r²SCAN+rVV10//rev-vdW-DF2 gives the reaction Ru(cymene)(chd)(g) + 21 CH3OH(g) → Ru(s) + 21 HCHO(g) + 16 CH4(g) (chd: 1,3-cyclohexadiene, cymene: p-cymene) (remark: this method missed its lab check, putting depositions too far uphill) a ZPE-uncorrected reaction energy (electronic energies only) of 10.09 eV, a thermodynamic driving force as ΔG of reaction at 200 °C, each gas at 1 bar of -2.63 eV, a thermodynamic driving force as ΔG of reaction at 300 °C, each gas at 1 bar of -4.71 eV and a thermodynamic driving force as ΔG of reaction at 400 °C, each gas at 1 bar of -6.78 eV.

rev-vdW-DF2 predicts that the reaction ScCp3(g) + 6 [AlH(CH3)2]2(g) → Al3Sc(s) + 3 AlCp(g) + 6 Al(CH3)3(g) + 3 H2(g) + 6 CH4(g) (remark: this method missed its lab check, putting depositions too far uphill) has a ZPE-uncorrected reaction energy (electronic energies only) of 3.41 eV, a thermodynamic driving force as ΔG of reaction at 200 °C, each gas at 1 bar of -3.58 eV, a thermodynamic driving force as ΔG of reaction at 300 °C, each gas at 1 bar of -5.00 eV and a thermodynamic driving force as ΔG of reaction at 400 °C, each gas at 1 bar of -6.40 eV.

RPBE//rev-vdW-DF2 gives the reaction HCHO(g) → 1/2 CO2(g) + 1/2 CH4(g) (remark: not checked against measurements) a ZPE-uncorrected reaction energy (electronic energies only) of -1.36 eV, a thermodynamic driving force as ΔG of reaction at 200 °C, each gas at 1 bar of -1.22 eV, a thermodynamic driving force as ΔG of reaction at 300 °C, each gas at 1 bar of -1.21 eV and a thermodynamic driving force as ΔG of reaction at 400 °C, each gas at 1 bar of -1.19 eV.

optB88-vdW//rev-vdW-DF2 gives the reaction 3 Ni(CH2CHCH2)2(g) + SiH4(g) → Ni3Si(s) + 5 CH3CHCH2(g) + CH2CCH2(g) (remark: this method missed its lab check, putting depositions too far uphill) a ZPE-uncorrected reaction energy (electronic energies only) of -4.89 eV, a thermodynamic driving force as ΔG of reaction at 200 °C, each gas at 1 bar of -6.47 eV, a thermodynamic driving force as ΔG of reaction at 300 °C, each gas at 1 bar of -6.85 eV and a thermodynamic driving force as ΔG of reaction at 400 °C, each gas at 1 bar of -7.23 eV.

optB88-vdW//rev-vdW-DF2 predicts that the reaction Ir(acac)(CO)2(g) + N2H4(g) → Ir(s) + 1/2 C2H4(g) + 2 HCN(g) + 4 CO(g) + 7/2 H2(g) (acac: acetylacetonate) (remark: this method missed its lab check, putting depositions too far uphill) has a ZPE-uncorrected reaction energy (electronic energies only) of 6.68 eV, a thermodynamic driving force as ΔG of reaction at 200 °C, each gas at 1 bar of 0.04 eV, a thermodynamic driving force as ΔG of reaction at 300 °C, each gas at 1 bar of -1.09 eV and a thermodynamic driving force as ΔG of reaction at 400 °C, each gas at 1 bar of -2.23 eV.

optB88-vdW//rev-vdW-DF2 gives the net ALD cycle MoF5 (g) + 5/3 (CH3)2NNH2 (g) → Mo (s) + 5/3 CH3NCH2 (g) + 5/6 N2 (g) + 5 HF (g) (remark: this method missed its lab check, putting depositions too far uphill) a ZPE-uncorrected reaction energy (electronic energies only) of 1.77 eV, a thermodynamic driving force as ΔG of reaction at 200 °C, each gas at 1 bar of -1.75 eV, a thermodynamic driving force as ΔG of reaction at 300 °C, each gas at 1 bar of -2.41 eV and a thermodynamic driving force as ΔG of reaction at 400 °C, each gas at 1 bar of -3.08 eV.

optB88-vdW//rev-vdW-DF2 gives the reaction Ni(CH2CHCH2)Cp(g) + 2 SiH3Cl(g) → NiSi(s) + 8/5 CpH(g) + SiCl2(g) + 16/5 H2(g) (remark: this method missed its lab check, putting depositions too far uphill) a ZPE-uncorrected reaction energy (electronic energies only) of 0.05 eV, a thermodynamic driving force as ΔG of reaction at 200 °C, each gas at 1 bar of -1.75 eV, a thermodynamic driving force as ΔG of reaction at 300 °C, each gas at 1 bar of -2.08 eV and a thermodynamic driving force as ΔG of reaction at 400 °C, each gas at 1 bar of -2.41 eV.

RPBE//rev-vdW-DF2 gives the reaction Ru(acac)2(CO)2(g) + SiH3N(CH3)2(g) → RuSi(s) + 4/5 CH2CCCCH2(g) + CH3NCH2(g) + 2 CH3CHO(g) + 4 CO(g) + 17/5 H2(g) (acac: acetylacetonate) (remark: this method missed its lab check, putting depositions too far uphill) a ZPE-uncorrected reaction energy (electronic energies only) of 7.33 eV, a thermodynamic driving force as ΔG of reaction at 200 °C, each gas at 1 bar of -0.33 eV, a thermodynamic driving force as ΔG of reaction at 300 °C, each gas at 1 bar of -1.69 eV and a thermodynamic driving force as ΔG of reaction at 400 °C, each gas at 1 bar of -3.06 eV.

rev-vdW-DF2 gives W(CH3)6(g) = W(s) + 6 CH3(g) (remark: this method missed its lab check, putting depositions too far uphill) a ZPE-uncorrected reaction energy (electronic energies only) of 7.52 eV, a thermodynamic driving force as ΔG of reaction at 200 °C, each gas at 1 bar of 3.20 eV, a thermodynamic driving force as ΔG of reaction at 300 °C, each gas at 1 bar of 2.43 eV and a thermodynamic driving force as ΔG of reaction at 400 °C, each gas at 1 bar of 1.66 eV.

optB88-vdW//rev-vdW-DF2 gives the reaction Si2Cl6(g) → 1/2 Si(s) + 3/2 SiCl4(g) (remark: not checked against measurements) a ZPE-uncorrected reaction energy (electronic energies only) of -0.07 eV, a thermodynamic driving force as ΔG of reaction at 200 °C, each gas at 1 bar of -0.33 eV, a thermodynamic driving force as ΔG of reaction at 300 °C, each gas at 1 bar of -0.38 eV and a thermodynamic driving force as ΔG of reaction at 400 °C, each gas at 1 bar of -0.42 eV.

rev-vdW-DF2 gives the reaction Ti(N(CH3)2)2Cl2(g) + 15/4 [AlH(CH3)2]2(g) → Al3Ti(s) + 2 Al(N(CH3)2)(CH3)2(g) + 2 Al(CH3)2Cl(g) + 1/2 AlH2(CH3)(g) + 13/2 CH4(g) (remark: this method missed its lab check, putting depositions too far uphill) a ZPE-uncorrected reaction energy (electronic energies only) of -2.51 eV, a thermodynamic driving force as ΔG of reaction at 200 °C, each gas at 1 bar of -5.75 eV, a thermodynamic driving force as ΔG of reaction at 300 °C, each gas at 1 bar of -6.47 eV and a thermodynamic driving force as ΔG of reaction at 400 °C, each gas at 1 bar of -7.17 eV.

r²SCAN+rVV10//rev-vdW-DF2 gives the reaction RhH(PF3)4(g) → Rh(s) + 4 PF3(g) + 1/2 H2(g) (remark: this method missed its lab check, putting depositions too far uphill) a ZPE-uncorrected reaction energy (electronic energies only) of 2.78 eV, a thermodynamic driving force as ΔG of reaction at 200 °C, each gas at 1 bar of -0.04 eV, a thermodynamic driving force as ΔG of reaction at 300 °C, each gas at 1 bar of -0.57 eV and a thermodynamic driving force as ΔG of reaction at 400 °C, each gas at 1 bar of -1.08 eV.

optB88-vdW//rev-vdW-DF2 gives the reaction Co(iPr-dad)2(g) + 2 SiH3CH3(g) → CoSi2(s) + 8/3 CH3CCH(g) + 2 CH3CN(g) + 2 C2H4(g) + 2 HCN(g) + 26/3 H2(g) (iPr-dad: 1,4-diisopropyl-1,4-diazabutadiene) (remark: this method missed its lab check, putting depositions too far uphill) a ZPE-uncorrected reaction energy (electronic energies only) of 12.56 eV, a thermodynamic driving force as ΔG of reaction at 200 °C, each gas at 1 bar of 0.70 eV, a thermodynamic driving force as ΔG of reaction at 300 °C, each gas at 1 bar of -1.36 eV and a thermodynamic driving force as ΔG of reaction at 400 °C, each gas at 1 bar of -3.44 eV.

rev-vdW-DF2 predicts that the reaction [NiCl2]2(g) + 4 Si2Cl6(g) → Ni2Si(s) + 7 SiCl4(g) (remark: this method missed its lab check, putting depositions too far uphill) has a ZPE-uncorrected reaction energy (electronic energies only) of -6.71 eV, a thermodynamic driving force as ΔG of reaction at 200 °C, each gas at 1 bar of -7.35 eV, a thermodynamic driving force as ΔG of reaction at 300 °C, each gas at 1 bar of -7.46 eV and a thermodynamic driving force as ΔG of reaction at 400 °C, each gas at 1 bar of -7.55 eV.

rev-vdW-DF2 gives the reaction Co(CH2CHCH2)(CO)3(g) → Co(s) + C2H4(g) + 1/2 C2H2(g) + 3 CO(g) (remark: this method missed its lab check, putting depositions too far uphill) a ZPE-uncorrected reaction energy (electronic energies only) of 3.81 eV, a thermodynamic driving force as ΔG of reaction at 200 °C, each gas at 1 bar of 1.11 eV, a thermodynamic driving force as ΔG of reaction at 300 °C, each gas at 1 bar of 0.60 eV and a thermodynamic driving force as ΔG of reaction at 400 °C, each gas at 1 bar of 0.10 eV.

RPBE//rev-vdW-DF2 predicts that the reaction Ni(dmap)2(g) + 4 SiH2I2(g) → NiSi2(s) + 2 CH3N(CH3)CH2C(CH3)O(g) + 2 SiI4(g) + 5 H2(g) (dmap: 1-dimethylamino-2-propoxide) (remark: this method missed its lab check, putting depositions too far uphill) has a ZPE-uncorrected reaction energy (electronic energies only) of -0.53 eV, a thermodynamic driving force as ΔG of reaction at 200 °C, each gas at 1 bar of -3.48 eV, a thermodynamic driving force as ΔG of reaction at 300 °C, each gas at 1 bar of -4.00 eV and a thermodynamic driving force as ΔG of reaction at 400 °C, each gas at 1 bar of -4.53 eV.

rev-vdW-DF2 predicts that the reaction Ti(CH3)2Cp2(g) + Si2Cl6(g) + 7 H2(g) → TiSi2(s) + 6 C2H4(g) + 6 HCl(g) (remark: this method missed its lab check, putting depositions too far uphill) has a ZPE-uncorrected reaction energy (electronic energies only) of 5.34 eV, a thermodynamic driving force as ΔG of reaction at 200 °C, each gas at 1 bar of 2.87 eV, a thermodynamic driving force as ΔG of reaction at 300 °C, each gas at 1 bar of 2.26 eV and a thermodynamic driving force as ΔG of reaction at 400 °C, each gas at 1 bar of 1.68 eV.

r²SCAN+rVV10//rev-vdW-DF2 predicts that the reaction 39 NiSi(s) + Ni(iPr-amd)2(g) → 20 Ni2Si(s) + Si3N4(s) + 16 SiC(s) + 17 H2(g) (iPr-amd: N,N'-diisopropylacetamidinate) (remark: this method missed its lab check, putting depositions too far uphill) has a ZPE-uncorrected reaction energy (electronic energies only) of -8.23 eV, a thermodynamic driving force as ΔG of reaction at 200 °C, each gas at 1 bar of -20.15 eV, a thermodynamic driving force as ΔG of reaction at 300 °C, each gas at 1 bar of -21.89 eV and a thermodynamic driving force as ΔG of reaction at 400 °C, each gas at 1 bar of -23.60 eV.

RPBE//rev-vdW-DF2 gives the reaction Ir(EtCp)(cod)(g) + AlH3(N(CH3)3)(g) → IrAl(s) + cyclo[C(CHCH3)CHCHCHCH](g) + 5 C2H4(g) + HCN(g) + 2 H2(g) (cod: 1,5-cyclooctadiene) (remark: this method missed its lab check, putting depositions too far uphill) a ZPE-uncorrected reaction energy (electronic energies only) of 1.47 eV, a thermodynamic driving force as ΔG of reaction at 200 °C, each gas at 1 bar of -4.65 eV, a thermodynamic driving force as ΔG of reaction at 300 °C, each gas at 1 bar of -5.79 eV and a thermodynamic driving force as ΔG of reaction at 400 °C, each gas at 1 bar of -6.92 eV.

rev-vdW-DF2 gives the reaction Ti(N(CH3)2)4(g) + Al(C2H5)3(g) → TiAl(s) + 2 HN(CH3)2(g) + 2 CH3NCH2(g) + 3 C2H4(g) + 3/2 H2(g) (remark: this method missed its lab check, putting depositions too far uphill) a ZPE-uncorrected reaction energy (electronic energies only) of 6.02 eV, a thermodynamic driving force as ΔG of reaction at 200 °C, each gas at 1 bar of 1.21 eV, a thermodynamic driving force as ΔG of reaction at 300 °C, each gas at 1 bar of 0.33 eV and a thermodynamic driving force as ΔG of reaction at 400 °C, each gas at 1 bar of -0.54 eV.

rev-vdW-DF2 gives the reaction 2 Rh(CH2CHCH2)(CO)2(g) + 9 AlH(CH3)2(g) → Rh2Al9(s) + 3 C2H2(g) + 4 CO(g) + 2 H2(g) + 9 CH3(g) + 9 CH4(g) (remark: this method missed its lab check, putting depositions too far uphill) a ZPE-uncorrected reaction energy (electronic energies only) of 9.68 eV, a thermodynamic driving force as ΔG of reaction at 200 °C, each gas at 1 bar of 0.86 eV, a thermodynamic driving force as ΔG of reaction at 300 °C, each gas at 1 bar of -0.86 eV and a thermodynamic driving force as ΔG of reaction at 400 °C, each gas at 1 bar of -2.53 eV.

optB88-vdW//rev-vdW-DF2 gives the reaction RhH(PF3)4(g) + SiH3CH3(g) → RhSi(s) + 4 PF3(g) + 3/2 H2(g) + CH4(g) (remark: this method missed its lab check, putting depositions too far uphill) a ZPE-uncorrected reaction energy (electronic energies only) of -0.03 eV, a thermodynamic driving force as ΔG of reaction at 200 °C, each gas at 1 bar of -3.26 eV, a thermodynamic driving force as ΔG of reaction at 300 °C, each gas at 1 bar of -3.87 eV and a thermodynamic driving force as ΔG of reaction at 400 °C, each gas at 1 bar of -4.48 eV.

optB88-vdW//rev-vdW-DF2 predicts that the reaction 13/3 TiSi2(s) + Ti(N(CH3)2)3Cp(g) → 26/3 SiC(s) + 7/3 TiC(s) + 3 TiN(s) + 23/2 H2(g) (remark: this method missed its lab check, putting depositions too far uphill) has a ZPE-uncorrected reaction energy (electronic energies only) of -10.76 eV, a thermodynamic driving force as ΔG of reaction at 200 °C, each gas at 1 bar of -18.32 eV, a thermodynamic driving force as ΔG of reaction at 300 °C, each gas at 1 bar of -19.36 eV and a thermodynamic driving force as ΔG of reaction at 400 °C, each gas at 1 bar of -20.41 eV.

r²SCAN+rVV10//rev-vdW-DF2 predicts that the reaction Ru(tmm)(CO)3(g) → Ru(s) + 4 C(s) + 3/2 CO2(g) + 3/2 CH4(g) (tmm: trimethylenemethane) (remark: this method missed its lab check, putting depositions too far uphill) has a ZPE-uncorrected reaction energy (electronic energies only) of -3.42 eV, a thermodynamic driving force as ΔG of reaction at 200 °C, each gas at 1 bar of -4.40 eV, a thermodynamic driving force as ΔG of reaction at 300 °C, each gas at 1 bar of -4.59 eV and a thermodynamic driving force as ΔG of reaction at 400 °C, each gas at 1 bar of -4.78 eV.